DFT results

Crystal, Case, Functional, Remark, Result
"tetragonal P42/nmc HfO2 with Ca and Mo substituting 6.25% and 6.25% of the cations, respectively", "stress-free, one quasi-random Hf28Ca2Mo2O64 cell", r²SCAN+rVV10, "the tetragonal cell is distorted, and is tetragonal only on average", effective coordination number of Ca 7.5; mean bond length of Ca 2.349 Å; effective coordination number of Hf 6.6; mean bond length of Hf 2.134 Å; effective coordination number of Mo 4.3; mean bond length of Mo 1.822 Å
"calcium-doped HfO2, antipolar orthorhombic phase (Pbca), 3.12% of cation sites doped, 1.56% of oxygen sites vacant as compensation", "clamped to the polar phase's (111) plane at +2% biaxial strain, in its own lowest orientation, one quasi-random Hf31CaO63 cell", r²SCAN+rVV10, -, effective coordination number of Ca 6.1; mean bond length of Ca 2.337 Å; effective coordination number of Hf 6.7; mean bond length of Hf 2.143 Å; effective coordination number of O 3.4; mean bond length of O 2.144 Å
Ca-substituted polar orthorhombic Hf0.5Zr0.5O2 with Ca on 3.12% of cation sites and 1.56% of the O sites vacant to compensate it, "clamped to the polar phase's (111) plane at +1% biaxial strain, in its own lowest orientation, one quasi-random Zr16Hf15CaO63 cell", r²SCAN+rVV10, -, effective coordination number of Ca 6.0; mean bond length of Ca 2.308 Å; effective coordination number of Hf 6.7; mean bond length of Hf 2.134 Å; effective coordination number of Zr 6.6; mean bond length of Zr 2.148 Å
a (111) superlattice of perovskite SrTiO3 and CaTiO3, "1 and 1 cation planes in turn, stress-free, space group Pmn21", r²SCAN+rVV10, not checked against measurements, effective coordination number of Ca 8.3; largest displacement of Ca from its ideal site 0.19 Å; mean bond length of Ti 1.952 Å; shortest bond of Ti 1.915 Å; effective coordination number of Ti 5.9; largest displacement of Ti from its ideal site 0.06 Å
tetragonal (P42/nmc) ZrO2 with Ca on 3.12% of the cation sites and compensating vacancies on 1.56% of the O sites, "clamped to the polar phase's (111) plane at +1% biaxial strain, in its own lowest orientation, one quasi-random Zr31CaO63 cell", r²SCAN+rVV10, -, effective coordination number of Ca 6.6; mean bond length of Ca 2.326 Å; effective coordination number of Zr 6.5; mean bond length of Zr 2.152 Å; effective coordination number of O 3.3; mean bond length of O 2.156 Å
"monoclinic P21/c phase of ZrO2 with 3.12 cat.% Ca, a compensating O-vacancy site fraction of 1.56% and an uncompensated one of 3.12%", "stress-free, one quasi-random Zr31CaO61 cell", r²SCAN+rVV10, only r2SCAN+rVV10 found the lowest electronic state, effective coordination number of Ca 5.0; mean bond length of Ca 2.287 Å; effective coordination number of Zr 6.5; mean bond length of Zr 2.138 Å; effective coordination number of O 3.4; mean bond length of O 2.141 Å
polar orthorhombic (Pca21) HfO2 with Ca on 6.25% of the cation sites and compensating vacancies on 3.12% of the O sites, "(001) film at +2% biaxial strain, one quasi-random Hf30Ca2O62 cell", r²SCAN+rVV10, -, effective coordination number of Ca 5.9; mean bond length of Ca 2.324 Å; effective coordination number of Hf 6.4; mean bond length of Hf 2.135 Å; effective coordination number of O 3.3; mean bond length of O 2.140 Å
perovskite SrTiO3 with 4 Sr replaced by Ca in a supercell of 8 formula units, "one quasi-random cell, (001) film at +3% biaxial strain, space group Pm", r²SCAN+rVV10, not checked against measurements; for one orientation of the dopants, effective coordination number of Ca 7.8; largest displacement of Ca from its ideal site 0.59 Å; mean bond length of Ti 1.918 Å; shortest bond of Ti 1.802 Å; effective coordination number of Ti 4.9; largest displacement of Ti from its ideal site 0.29 Å
"tetragonal (P42/nmc) Hf0.5Zr0.5O2 doped with Ca on 3.12% of the cation sites, with compensating vacancies on 1.56% and uncompensated vacancies on 1.56% of the O sites", "stress-free, one quasi-random Zr16Hf15CaO62 cell", r²SCAN+rVV10, -, effective coordination number of Ca 6.7; mean bond length of Ca 2.324 Å; effective coordination number of Hf 6.5; mean bond length of Hf 2.130 Å; effective coordination number of Zr 6.6; mean bond length of Zr 2.157 Å